crystal & symmetry & method & result \\
\hline
Cs11 La13 N2 S20 Se3 & #1 & DFT (r2SCAN) & enthalpy of formation -2.1 eV/atom \\
Ba5 P3 & #63 & r²SCAN+rVV10 & G-modulus 8 GPa; Young's modulus E 20 GPa \\
La1 O8 Ru1 Sr3 Zn1 & #38 & hybrid DFT (HSE06) & calculated electronic band gap 2.5 eV \\
Co2 Cu1 H1 O4 & #11 & r²SCAN+U & mean atomic volume 9 Å³ per atom \\